Simulation summary

* rhombohedral germanium carbide (GeC) in R3m: PBEsol volume 11.9 Å³/atom
* tetragonal Sc5MnPd4 in P4/mmm: MS0 formation energy -0.79 eV/atom
* hexagonal TiPdSi in P-62m: HSE06 volume 14.6 Å³/atom
* orthorhombic Be2Ag4SiGeTe8 in Amm2: r2SCAN lattice constant a 8.357 Å, lattice constant b 8.352 Å, lattice constant c 13.08 Å, density 5.713 g/cm³, mean distance to the nearest neighbour 2.576 Å
* trigonal TlRuCrO6 in P-31m: SevenNet-0 (machine-learned potential) volume 12.3 Å³/atom
* bcc tin in Im-3m: OFR2 density of states within about 0.2 eV of the Fermi level 0.577 states/eV per atom, mean Fermi velocity 14.76 10⁵ m/s
* Zn2Cd3Hg3Se2Te6 in P1: MACE-MPA-0 (machine-learned potential) volume 33.4 Å³/atom
* orthorhombic nitrogen (N) in Immm, at 4.5 GPa: LDA mean electron effective mass 1.06 m_e
* tetragonal HfZr2GeO8 in I4/mmm: GW (G0W0@r²SCAN) calculated smallest direct gap 0.963 eV, median energy of the optical transitions 9.145 eV
* rhombohedral Sc3Y2Ga2N7 in R3m: SevenNet-l3i5 (machine-learned potential) volume 12.0 Å³/atom
* CaYSe2 in R-3m, +3% biaxial strain in the (0001) plane: PBEsol reflectance at 589 nm 8.414 %, refractive index at 589 nm 1.639, extinction coefficient at 589 nm 0.441, refractive index at 193 nm 1.998, extinction coefficient at 193 nm 2.034
* Cs3KRb2O6 in Imm2, +2.4% biaxial strain in the (001) plane: RS-DDH calculated band gap 4.42 eV
* orthorhombic Mg3HfTi2Pt6 in Cmmm: optB86b-vdW net magnetic moment 0.11 μB/atom
* orthorhombic Ta3HgN in Cmcm: HSE06 (remark: doubtful: it includes the strain energy of another functional's geometry) formation energy -0.44 eV/atom
* tetragonal ordered In0.6Ga0.4As in I-4m2: LDA (remark: doubtful: it includes the strain energy of another functional's geometry) formation energy -0.25 eV/atom
* HfTe2 in P63mc: MACE-MPA-0 (machine-learned potential) (remark: doubtful: it includes the strain energy of another functional's geometry) formation energy -0.85 eV/atom
* trigonal In5GaN5As in P3m1: PET-OMAD-S (machine-learned potential) lowest optical phonon at the zone centre (negative if imaginary) 26.60 cm⁻¹
* LiFePb2O6 in I4/m: rMS-RPBEl net magnetic moment 0.18 μB/atom
* C4Cl4S3 in P-1, +0.75% biaxial strain in the (001) plane: HSE06+D3 longest distance from Cl to its first shell of neighbours 2.034 Å, strain normal to the (001) plane -0.372 %
* tetragonal ScPt5Ga2 in I4/mmm: r2SCAN density of states within about 0.2 eV of the Fermi level 0.203 states/eV per atom
* AuFeFBr3 in P1: rev-vdW-DF2 (remark: doubtful) hole mass (harmonic mean over directions) 0.703 m_e
* monoclinic Rb2Pt4SeS5 in Cm: PBEsol formation energy -0.70 eV/atom
* cubic NiCo2 in Fd-3m: PBEsol density of states within about 0.2 eV of the Fermi level 1.472 states/eV per atom, spin polarisation near the Fermi level -77.30 %, shear modulus (Hill average) 79.76 GPa, Young's modulus (Hill average) 212.0 GPa, elastic constant C11 291.2 GPa, elastic constant C12 164.5 GPa
* tetragonal yttrium oxytelluride (Y2O2Te) in I4/mmm: PBEsol (remark: without LO-TO splitting) highest zone-center phonon frequency 516 cm-1
* orthorhombic NbW2Pt2Al4 in C222, at 8 GPa: HSE06 volume 14.9 Å³/atom
* orthorhombic TiNiCu4Al2 in Pmmm, +2% biaxial strain in the (010) plane, other dimensions held: HSEsol density of states within about 0.2 eV of the Fermi level 0.426 states/eV per atom
* orthorhombic ZrMoSi in Pnma, -1% biaxial strain in the (100) plane: PET-OMat-S (machine-learned potential) energy relative to the unstrained cell 3.568 meV/atom, mean in-plane stress, positive in tension -3.377 GPa
* tetragonal HfTiAu2Cu2In2 in I-4: MACE-MPA-0 (machine-learned potential) formation energy -0.14 eV/atom
* monoclinic Ti3Co2NiSi3 in Cm: r2SCAN volume 14.4 Å³/atom
* monoclinic Hf2NiSi2 in C2/m, +2.4% biaxial strain in the (001) plane: HSE12s density of states within about 0.2 eV of the Fermi level 0.343 states/eV per atom, energy relative to the unstrained cell 15.60 meV/atom, mean in-plane stress, positive in tension 6.810 GPa
* rhombohedral LiYTi2O6 in R3, +1% uniaxial strain along [11-20]: GLLB-SC (remark: doubtful) hole mass (harmonic mean over directions) 6.390 m_e
* monoclinic InGa5Al2As8 in C2, at 4.5 GPa: PBEsol hole mass (harmonic mean over directions) 0.147 m_e